Simulation summary

crystal & space group & method & G [GPa] & elastic modulus [GPa] \\
\hline
LiS₂Y & C2/m, No. 12 & r²SCAN+rVV10 & 37 & 91 \\